DFT results

orthorhombic DyMnOs in #74 was studied in r²SCAN, where its average volume per atom equals 17.9 Å³/atom.